First-principles data

| formula | method | result |
|---|---|---|
| FeB-type ZrGe(110)/cubic MgSe(100) | r2SCAN+rVV10 | shortest interatomic distance across the interface 2.79 Å; interfacial dipole energy -0.0174 eV |
| fcc Cu(111)/rhombohedral UO2F2(0001) | r2SCAN+rVV10 | shortest interatomic distance across the interface 2.18 Å; interfacial dipole energy -1.42 eV |
| fcc Cu(100)/orthorhombic Ca2Si(001) | r2SCAN+rVV10 | shortest interatomic distance across the interface 2.51 Å; interfacial dipole energy 2.15 eV |
| fcc Ag(111)/monoclinic Ba2ZnO3(010), lattice match 2 | r2SCAN+rVV10 | shortest interatomic distance across the interface 2.38 Å; interfacial dipole energy 2.23 eV |
| cubic ScAl3(100)/monoclinic Cu2SiSe3(010) | r2SCAN+rVV10 | shortest interatomic distance across the interface 2.37 Å; interfacial dipole energy -1.14 eV |
| cubic Pd3Sn(100)/orthorhombic BaH2(100) | r2SCAN+rVV10 | shortest interatomic distance across the interface 1.74 Å; interfacial dipole energy 1.63 eV |
| P-3m1 Nd2O2Se(0001) on Fd-3m Si(111), fit 2 | r2SCAN+rVV10 | shortest interatomic distance across the interface 1.69 Å |
| fcc Pt(111)/monoclinic Zn2V2O7(110) | r2SCAN+rVV10 | shortest interatomic distance across the interface 2.07 Å; interfacial dipole energy 0.371 eV |